When InGa3As4 (space group Pm-3m) is calculated with hybrid DFT (HSE06), the energy of formation is -0.03 eV/atom.